{"compound": "AuIn2", "space_group": "Fm-3m", "method": "DFT-PBEsol", "total magnetic moment per atom [Bohr magnetons per atom]": 0.00}
{"compound": "Mo3Te3S", "space_group": "R-3", "method": "DFT (r2SCAN)", "total magnetic moment per atom [Bohr magnetons per atom]": 0.00}
{"compound": "AgTaMoS4", "space_group": "Cmcm", "method": "r2SCAN+rVV10", "total magnetic moment per atom [Bohr magnetons per atom]": 0.00}
{"compound": "Tl4RhNb3O14", "space_group": "R-3m", "method": "DFT (r2SCAN)", "total magnetic moment per atom [Bohr magnetons per atom]": 0.00}
{"compound": "Ga2SiO5", "space_group": "C2/c", "method": "DFT (r2SCAN)", "total magnetic moment per atom [Bohr magnetons per atom]": 0.00}
{"compound": "Mn2Ir3PdAu", "space_group": "Cmmm", "method": "DFT (r2SCAN)", "total magnetic moment per atom [Bohr magnetons per atom]": 0.00}
{"compound": "CsRu2Si2", "space_group": "I4/mmm", "method": "DFT (r2SCAN)", "total magnetic moment per atom [Bohr magnetons per atom]": 0.00}
{"compound": "Bi2Sn2Te3", "space_group": "R-3m", "method": "r2SCAN+rVV10", "total magnetic moment per atom [Bohr magnetons per atom]": 0.00}
{"compound": "Mn3Nb8O16", "space_group": "Pmna", "method": "DFT (r2SCAN)", "total magnetic moment per atom [Bohr magnetons per atom]": 0.00}
{"compound": "Zn(NO3)2", "space_group": "I-42d", "method": "r2SCAN+U+rVV10", "total magnetic moment per atom [Bohr magnetons per atom]": 0.00}
{"compound": "MnFe2Sn3", "space_group": "Cmmm", "method": "DFT (r2SCAN)", "total magnetic moment per atom [Bohr magnetons per atom]": 1.26}
{"compound": "V4CdC2", "space_group": "P-3m1", "method": "DFT (r2SCAN)", "total magnetic moment per atom [Bohr magnetons per atom]": 0.00}
{"compound": "YNbN2", "space_group": "Pnma", "method": "DFT (r2SCAN)", "total magnetic moment per atom [Bohr magnetons per atom]": 0.00}
{"compound": "GdZr6VO16", "space_group": "P1", "method": "DFT (r2SCAN)", "remark": "the magnetic order is undecided", "total magnetic moment per atom [Bohr magnetons per atom]": 0.29}
{"compound": "Hf4Ge4H", "space_group": "R3m", "method": "DFT (r2SCAN)", "total magnetic moment per atom [Bohr magnetons per atom]": 0.00}
{"compound": "GaAsO3", "space_group": "C2/c", "method": "r2SCAN+rVV10", "total magnetic moment per atom [Bohr magnetons per atom]": 0.00}
{"compound": "LiCr4N5", "space_group": "C2/m", "method": "DFT (r2SCAN)", "total magnetic moment per atom [Bohr magnetons per atom]": 0.00}
{"compound": "La4Zn2O", "space_group": "I4/mmm", "method": "DFT (r2SCAN)", "total magnetic moment per atom [Bohr magnetons per atom]": 0.00}
{"compound": "Ni5Ir10Au3", "space_group": "P4/mmm", "method": "DFT (r2SCAN)", "remark": "the magnetic order is undecided", "total magnetic moment per atom [Bohr magnetons per atom]": 0.00}
{"compound": "Cu3Hg2I7", "space_group": "C2221", "method": "r2SCAN+rVV10", "total magnetic moment per atom [Bohr magnetons per atom]": 0.00}
{"compound": "Cs6As2Se7", "space_group": "P-1", "method": "HSE06+D3", "total magnetic moment per atom [Bohr magnetons per atom]": 0.00}
{"compound": "CsKAgNbS4", "space_group": "C2/c", "method": "r2SCAN+rVV10", "total magnetic moment per atom [Bohr magnetons per atom]": 0.00}
{"compound": "KBaCu3O6", "space_group": "Cmcm", "method": "r2SCAN+U", "total magnetic moment per atom [Bohr magnetons per atom]": 0.00}
{"compound": "BaTe4", "space_group": "P21/c", "method": "DFT (r2SCAN)", "total magnetic moment per atom [Bohr magnetons per atom]": 0.00}